Calculated properties

ωB97M-V/SMD//B3LYP-D4 gives the first transition state (TS1) in the aqueous reaction of H2O with Si(OH)$_{3}$-Ge(GeH$_{3}$)$_{3}$ (SiGe model cluster, Si-Ge bond cleavage) (3 further explicit waters, in pure water, associative path; at this point: Si-O forms) a Si-Ge Wiberg bond order (bond to the leaving group) of 0.86, an intrinsic atomic orbital charge on the central Si of 1.57 e, an intrinsic atomic orbital charge on the leaving Ge of -0.22 e and a Si-O Wiberg bond order (forming bond) of 0.22. HSE06 hybrid DFT predicts that W on C's site in C in Fd-3m (charge 0, spin 1, about Td symmetry, nucleus: C with 4 C at 1.52 to 1.55 Å, 3.94 Å from the atom with the most spin, mean of 12 alike) has an isotropic ¹³C hyperfine coupling a of 1.52 MHz, an axial ¹³C hyperfine coupling b (A∥ = a + 2b) of 0.44 MHz, a net spin on the atom (in its Voronoi cell) of 0.004 electrons and a net p spin on the atom (in its PAW sphere) of 0.002 electrons. r2SCAN with half a core hole gives an O atom (neighbours Zn at 1.84 Å (which has 3 O), Zn at 1.98 Å (4 O), Zn at 2.00 Å (4 O), Zn at 2.02 Å (4 O); 3.3 Å from the defect) at an O vacancy (charge +2; the missing O was bonded to 4 Zn; nearest metals Zn at 2.4 Å, Zn at 2.5 Å, Zn at 2.7 Å, Zn at 2.8 Å and Zn at 3.2 Å) in a-GaZnO (Ga:Zn = 1:2) (remark: such values missed their lab check; a learned potential made the glass) a shift of the onset of the O K-edge absorption (relative to the same atom without the defect) of -0.38 eV and a shift of the centroid of the O K-edge absorption (relative to the same atom without the defect) of 0.31 eV. r2SCAN meta-GGA gives F-doped amorphous In-Zn-O (one F_O, In:Zn = 5:1) (original O-site coordination: 1 Zn + 3 In at 2.07, 2.16, 2.19 and 2.33 Å, respectively) (remark: a learned potential made the glass; not checked against measurements; one site in one model; includes a lasting rearrangement of the glass) a Fermi level, counted upwards from the conduction band minimum, at which the ion takes two electrons and parts into a neutral O vacancy and a distant ion (charge +1) of 1.56 eV. LC-ωPBE-D3(BJ)/SMD//B3LYP-D4 predicts that the aqueous cleavage of the Nb-N bond of NbO(OH)2-NHNbO(OH)2 (a cluster model of the oxidised surface of a nitride of Nb) by H2O2 (keeping its O-O bond) (3 further explicit waters, etchant at 1 mol/L, a path on which the metal first binds the new group) (remark: this method missed its lab check; in ωB97M-V/SMD it lies below a neighboring minimum, so is no barrier from that side; includes the metal's uptake of water; the metal may hold too few waters; forms with a further bridge, which can be much lower, were left out) has a Gibbs energy of the first transition state relative to the separated reactants (Nb-O forms, 25 °C) of -70.6 kJ/mol. rev-vdW-DF2 predicts that the transition state for diffusion of F into the Si-terminated ZrSi2(021) surface (axes c < a < b, the most weakly bound atom of an adsorbed layer of 4.9 F atoms/nm² (3 per cell), with the others left on the surface, between its most stable site up to 2.58 Å deep and that 2.58 to 5.16 Å deep) (remark: the saddle leads to a state with another adatom moved) has a largest displacement of a host atom (in the cell, from all its F atoms together) of 0.69 Å and a strain energy of the host lattice (in the cell, from all its F atoms together) of 1.89 eV. binary-encounter-Bethe (BEB) theory on Hartree-Fock orbitals with an ωB97M-V threshold predicts that gaseous AlHBr2 (name: dibromohydridoaluminium) (remark: this method missed its lab check) has a peak total electron-impact ionization cross section of 11.0 Å². rev-vdW-DF2 predicts that an ordered monolayer of the phosphonic acid C10H6F17O3P (R-PO(OH)2 → RPO3H* + ½ H2, R = 1H,1H,2H,2H-perfluorodecyl) on bare Co(0001) substrate (coverage 3.81 molecules nm⁻², 2 per surface cell) has a number of gauche bonds in the tails of 0 per cell, a mean number of bonds to the surface of 3.5 per molecule and a mean bond length from the molecule's O to the surface's Co of 2.16 Å. PBE0-D3(BJ)//ωB97X-D3(BJ) predicts that an intermediate of the gas-phase silylation Pt(CH3)2(cod) + SiHCl3 → Pt(SiCl3)(CH3)(cod) + CH4 (singlet, whose only reacting bonds are the old Pt-C and the new Pt-Si; cod: 1,5-cyclooctadiene) (remark: not checked against measurements) has an enthalpy at 298 K relative to the separated reactants of -21.7 kJ/mol. optB86b-vdW gives a parallel bilayer of CdI2-type ZnCl2 sliding from AbC AbC to AbC BcA stacking (sites lettered from the bottom, anions in capitals) (remark: not checked against measurements) a lattice constant (fixed at the lone layer's) of 3.540 Å and a peak interlayer shear stress (out of AbC AbC stacking) of 231 MPa. HSE06 ΔSCF on r2SCAN geometries predicts that an O atom (neighbours Ga at 1.89 Å (which has 4 O), Ga at 1.99 Å (5 O), In at 2.20 Å (6 O), In at 2.31 Å (7 O); 2.47 Å from the defect) at interstitial H (charge -1; as H on metal; nearest metals Ga at 1.7 Å, In at 2.0 Å, Ga at 2.6 Å, In at 3.6 Å and Ga at 3.7 Å) in a-InGaO (In:Ga = 3:1) (remark: not checked against measurements; a learned potential made the glass; usually not the lowest form at this charge; without the cell's charged background, about 0.2 eV higher per unit of positive charge) has a core-level O 1s binding-energy shift (relative to its element's mean in the defect-free film) of -0.11 eV. r2SCAN meta-GGA gives interstitial O near the interfaces of the ZrO$_{2}$/SiO$_{2}$/Si(001) structure (1.5 Å into the amorphous SiO2 from interface 3, the second interface of SiO2 with ZrO2, bonded to 1 O + 1 Si at charge 0, bonded to 2 Si at charge -2, Fermi level at the VBM of Si, against O2 molecules) (remark: one site in one model; not checked against measurements) a formation energy (charge 0) of 0.86 eV. r2SCAN meta-GGA gives Se on S's site next to interstitial H in 2H-MoS2 in P63/mmc (2H polytype, at the measured lattice, charge -1) (remark: such values missed their lab check, which had only other elements) an initial-state S 2p binding-energy shift from the perfect crystal (mean over 2 atoms 2.5 Å from the defect's centre) of -0.11 eV, an initial-state S 2p binding-energy shift from the perfect crystal (mean over 2 atoms 2.6 Å from the defect's centre) of -0.24 eV, an initial-state S 2p binding-energy shift from the perfect crystal (one atom 2.9 Å from the defect's centre) of -0.03 eV, an initial-state Mo 3d binding-energy shift from the perfect crystal (mean over 2 atoms 3.1 Å from the defect's centre) of -0.20 eV, an initial-state S 2p binding-energy shift from the perfect crystal (mean over 2 atoms 3.6 Å from the defect's centre) of -0.11 eV and an initial-state Mo 3d binding-energy shift from the perfect crystal (one atom 4.0 Å from the defect's centre) of -0.20 eV. rev-vdW-DF2 predicts that Al(dmap)I2 adsorbed on Al-terminated NiAl(100) (dmap: 1-dimethylamino-2-propoxide) (remark: some starts fell apart, so it may be short-lived) has a C-O bond length within the adsorbate of 1.46 Å, a longest C-N bond length within the adsorbate of 1.51 Å and a longest Al-I bond length within the adsorbate of 2.83 Å. harmonic transition-state theory on optB88-vdW//rev-vdW-DF2 gives the decomposition of CH$_{2}$C(O)CHCCH* to CH$_{2}$CCHCCH* + O* on the Al/Ir termination of IrAl(110) in the presence of preadsorbed aluminum (11.7 atoms/nm²) (surface cell area 1.02 nm²) (remark: the same calculation in rev-vdW-DF2 missed its lab check on clean surfaces' barriers; the surface itself rearranges; an adsorbed state may be short-lived) a log10 of the backward rate constant in s⁻¹ (300 °C, per site at unit coverages) of -5.3. r2SCAN ΔSCF gives Y on Hf's site next to interstitial Cu in monoclinic HfO2 in P21/c (charge 0, atom: Cu with 5 O at 1.96 to 2.45 Å and 3 Hf at 2.49 to 2.77 Å, part of the defect) (remark: such values missed their lab check, which had only other elements) a core-level Cu 2p binding-energy shift (relative to Cu on Hf's site at charge -3) of 2.81 eV, an initial-state part of the Cu 2p shift (relative to Cu on Hf's site at charge -3) of 3.08 eV and a final-state (screening) part of the Cu 2p shift (relative to Cu on Hf's site at charge -3) of -0.27 eV.